crystal	space group	system	theory	remark	result
Ir2RhPt12	I4/m	-	vdW-DF	-	calculated Eg 0.0 eV
Pb3Nb2O8	R-3m	-	GGA-PBEsol	-	volume 16 A^3/atom
Sc2Pt9Zn	P4/mmm	neutral H interstitial, 24-atom cell, from the pure elements	PET-OMat-S (machine-learned potential)	-	ΔEf 0.4 eV
PbO2(001) surface	Pnma	5.6 Å slab	GGA-PBEsol	-	CBM depth below vacuum 7.2 eV
Y2CoZn	Fm-3m	neutral cobalt antisite on the zinc site, supercell of 32 atoms	r²SCAN	-	average outward displacement of the defect's nearest neighbors -0.061 Å; largest displacement of a host atom 0.061 Å
TiCoAl(10-10) surface	P63/mmc	10.8 Å slab	vdW-DF2	-	density of states N(E) averaged over approximately EF ± 0.2 eV 0.541 states/eV per atom
TaNb2Mn3	P4/mmm	neutral hydrogen in an interstitial position, pure-element reservoirs, 24-atom supercell	PET-OMat-S (machine-learned potential)	-	ΔEf 0.2 eV
KLaIn2Cl6	R3	substitutional bromine on the chlorine site (site 2 of 2), 1 in every 18 substituted	GGA-PBEsol	-	calculated largest gap near EF 3.095 eV; calculated energy separation between the highest filled and lowest empty states 3.095 eV
Au2GeSb(11-20) surface	R-3m	7.9 Å slab	LDA	-	density of states N(E) averaged over approximately EF ± 0.2 eV 0.518 states/eV per atom
LiAg2SbSe4	I-4	-	evGW0@r2SCAN	doubtful	calculated largest gap near EF 0.986 eV
PtNiCuAl	Pmmm	neutral hydrogen in an interstitial position, pure-element reservoirs, 32-atom supercell	PET-OMAD-S (machine-learned potential)	-	ΔEf 0.0 eV
Rb4K4Ag4AsP3	Cm	-	r²SCAN	doubtful	direction-averaged hole mass mh (harmonic mean) 2.718 mₑ